DFT results

AgIn3 (P4/mmm) by r2SCAN → unscreened Drude plasma frequency ħω_p 8.65 eV, lowest principal unscreened plasma frequency 7.23 eV, lowest bulk plasmon energy 10.61 eV, plasmonic quality factor −ε1/ε2 at 633 nm 2.2, opaque-surface solar absorptance α_sol 12 %, visible light transmittance of a 10 nm film 15 %
LaRuAsO (P4/nmm) by r2SCAN → unscreened Drude plasma frequency ħω_p 2.53 eV, lowest principal unscreened plasma frequency 0.27 eV, lowest bulk plasmon energy 13.07 eV, opaque-surface solar absorptance α_sol 61 %, visible light transmittance of a 10 nm film 31 %, width of the energy range where the principal components of Re ε differ in sign 0.26 eV
Cu18Ga (R-3) by r2SCAN → unscreened Drude plasma frequency ħω_p 7.64 eV, lowest principal unscreened plasma frequency 7.36 eV, lowest bulk plasmon energy 10.49 eV, plasmonic quality factor −ε1/ε2 at 633 nm 1.5, opaque-surface solar absorptance α_sol 19 %, visible light transmittance of a 10 nm film 41 %
SrGaBi2 (P4/nmm) by r2SCAN+rVV10 → unscreened Drude plasma frequency ħω_p 5.46 eV, lowest principal unscreened plasma frequency 0.56 eV, lowest bulk plasmon energy 11.98 eV, opaque-surface solar absorptance α_sol 42 %, visible light transmittance of a 10 nm film 19 %, width of the energy range where the principal components of Re ε differ in sign 0.72 eV
Sc4AlC2Bi (P-6m2) by r2SCAN → unscreened Drude plasma frequency ħω_p 4.27 eV, lowest principal unscreened plasma frequency 0.54 eV, lowest bulk plasmon energy 13.83 eV, plasmonic quality factor −ε1/ε2 at 633 nm 0.00, opaque-surface solar absorptance α_sol 47 %, visible light transmittance of a 10 nm film 37 %
tetragonal barium silver gold germanide Ba2AgAu4Ge3 (P-4m2) by r2SCAN → unscreened Drude plasma frequency ħω_p 4.06 eV, lowest principal unscreened plasma frequency 3.04 eV, lowest bulk plasmon energy 11.49 eV, opaque-surface solar absorptance α_sol 42 %, visible light transmittance of a 10 nm film 23 %, width of the energy range where the principal components of Re ε differ in sign 0.00 eV
Nb2GaC MAX phase (P63/mmc) by r2SCAN → unscreened Drude plasma frequency ħω_p 4.57 eV, lowest principal unscreened plasma frequency 2.99 eV, lowest bulk plasmon energy 19.94 eV, opaque-surface solar absorptance α_sol 47 %, visible light transmittance of a 10 nm film 23 %, width of the energy range where the principal components of Re ε differ in sign 0.00 eV
cubic cesium sodium uranium oxide Cs4NaU3O12 (Im-3m) by r2SCAN → unscreened Drude plasma frequency ħω_p 0.66 eV, lowest bulk plasmon energy 0.68 eV, energy width of the transparent range above the plasmon 0.00 eV, opaque-surface solar absorptance α_sol 87 %, visible light transmittance of a 10 nm film 93 %, avg. Im ε_inter for λ from 800 to 2500 nm 1.2